Compound & Symmetry & System & Method & Remark & Ionisation energy [eV] \\
\hline
ordered In$_{0.25}$Ga$_{0.75}$Se$_{0.5}$S$_{0.5}$ & Pm, no. 6 & 2D sheet, 1-layer & DFT-PBE & - & 5.8 \\
Si$_{3}$Ge$_{2}$Sn(100) & Imm2, no. 44 & 6.1 Å film with H-terminated surfaces & DFT-PBE & - & 4.6 \\
MgSnN$_{2}$(11-20) & P3m1, no. 156 & slab thickness = 3.5 Å & HSE03 & - & 6.2 \\
CsI2In & No. 164 & (10-10) surface plane, 4.5 Å slab & DFT-PBEsol & - & 5.1 \\
Al$_{5}$NP$_{4}$(100) & Imm2, no. 44 & slab thickness = 3.7 Å & DFT-PBE & - & 5.9 \\
BiSbTe$_{3}$ & R3m, no. 160 & 2D sheet, 3-layer stack & HSE06@PBE & doubtful & 4.7 \\
BaLa$_{2}$HfO$_{6}$ & - & (001)-oriented film, around 9 Å in thickness, indices relative to the ordered structure's axes, outermost La exchanged for Bi & DFT-PBEsol & - & 5.3 \\
ordered MoS$_{1.5}$Se$_{0.5}$ & Cm, no. 8 & 2D sheet, 1-layer & vdW-DF & doubtful & 5.7 \\